First-principles data

Crystal  Symmetry  System  Theory  Remark  Result
Ga2AlAs3  Imm2  +1.5% biaxial strain in the (001) plane  GFN1-xTB (tight binding)  -  average volume per atom 24 Å³ per atom
CsAuSe  Cmcm  +2.25% biaxial strain in the (001) plane  PBE+SOC  -  effective mass of electrons 0.42 m₀
CaS  Fm-3m  on the lattice of SrS  GGA-PBE  without LO-TO splitting  highest optical phonon frequency at Γ 126 1/cm
ordered In0.625Ga0.125Al0.25N  Cm  -2.4% biaxial strain in the (001) plane  r²SCAN  -  directionally averaged hole effective mass (harmonic mean) 0.390 m₀; strain energy E_s 14.11 meV atom⁻¹; average in-plane stress (σ_xx + σ_yy)/2 (tensile > 0) -6.904 GPa